At the r2SCAN meta-GGA level, Zn3GaRhO6 (R3m) shows a hole mass (in the ab plane) of 5.2 m_e and a hole mass (along c) of 30 m_e.
At the r2SCAN meta-GGA level, rubidium aluminum molybdate (No. 164) shows a hole mass (in the ab plane) of 2.1 m_e and a hole mass (along c) of 40 m_e.
At the r2SCAN meta-GGA level, Ho₂O₂(CN₂) (No. 164) shows a hole mass (in the ab plane) of 2.7 m_e and a hole mass (along c) of 3.5 m_e.
According to r2SCAN meta-GGA, Na2LiCeF8 (P2/m) has a hole mass (across that direction) of 22 m_e.
According to r2SCAN meta-GGA, BaBePH (No. 156) has a hole mass (in the ab plane) of 1.0 m_e and a hole mass (along c) of 2.2 m_e.
At the r2SCAN meta-GGA level, NH₄YbP₂O₇ (No. 14) shows a hole mass (at 13° from [101]) of 16 m_e and a hole mass (along b) of 19 m_e.
At the r2SCAN meta-GGA level, Rb₃PdF₅ (No. 127) shows a hole mass (in the ab plane) of 33 m_e.
According to r2SCAN+U, BaLa8CoSi6O26 (P1) has a hole mass (along a) of 6.9 m_e.
According to r2SCAN+rVV10, Ga₃Te₃I (No. 62) has a hole mass (along a) of 1.2 m_e, a hole mass (along b) of 1.4 m_e and a hole mass (along c) of 5.8 m_e.
According to r2SCAN meta-GGA, Cu₂ZnF₆ (No. 58) has a hole mass (along b) of 5.7 m_e and a hole mass (along a) of 11 m_e.
At the r2SCAN meta-GGA level, Ta₂Rh₂InSb (No. 122) shows a hole mass (in the ab plane) of 0.37 m_e and a hole mass (along c) of 2.5 m_e.
According to r2SCAN+rVV10, C₆H₂BrF₃ (No. 7) has a hole mass (at 23° from [101]) of 3.4 m_e and a hole mass (along b) of 4.7 m_e.
At the r2SCAN+U level, cobalt(III) phosphate (No. 33) shows a hole mass (along b) of 16 m_e, a hole mass (along a) of 16 m_e and a hole mass (along c) of 28 m_e.
At the r2SCAN+U level, K₂U(BO₃)₂ (No. 166) shows a hole mass (in the ab plane) of 6.6 m_e.
At the r2SCAN+rVV10 level, C₂H₈Co₃O₁₀S₂ (No. 14) shows a hole mass (along b) of 6.3 m_e.
At the r2SCAN+rVV10 level, C₃₁H₃₄Co₃O₆P₃ (No. 1) shows a hole mass (at 10° from [10−1]) of 42 m_e.
At the r2SCAN+rVV10 level, Cs₃KAu₆S₅ (No. 157) shows a hole mass (in the ab plane) of 3.1 m_e and a hole mass (along c) of 2.7 m_e.
According to r2SCAN+rVV10, NaTlWS₄ (No. 11) has a hole mass (along b) of 0.59 m_e, a hole mass (normal to the bc plane) of 3.7 m_e and a hole mass (along c) of 12 m_e.
At the r2SCAN+rVV10 level, KLiZrTe₃ (No. 11) shows a hole mass (along [101]) of 0.31 m_e, a hole mass (along b) of 0.45 m_e and a hole mass (at 5° from [10−1]) of 13 m_e.
At the r2SCAN meta-GGA level, BeSnN2 (Pna21) shows a hole mass (along b) of 0.48 m_e, a hole mass (along a) of 1.9 m_e and a hole mass (along c) of 2.0 m_e.
According to r2SCAN meta-GGA, ordered PbZr₀.₅Ti₀.₅O₃ (No. 9) has a hole mass (at 4° from the normal to the ab plane) of 0.47 m_e, a hole mass (along b) of 1.2 m_e and a hole mass (at 4° from a) of 1.2 m_e.
At the r2SCAN+U+rVV10 level, Mo2NCl7 (P-1) shows a hole mass (at 22° from a) of 7.7 m_e, a hole mass (at 13° from the normal to the ac plane) of 13 m_e and a hole mass (at 4° from [101]) of 34 m_e.
According to r2SCAN meta-GGA, red lead (No. 55) has a hole mass (along a) of 0.45 m_e, a hole mass (along c) of 0.53 m_e and a hole mass (along b) of 0.91 m_e.
At the r2SCAN+rVV10 level, Ag₂CdSiTeSe₃ (No. 8) shows a hole mass (along b) of 0.36 m_e, a hole mass (at 5° from a) of 1.9 m_e and a hole mass (at 5° from the normal to the ab plane) of 3.1 m_e.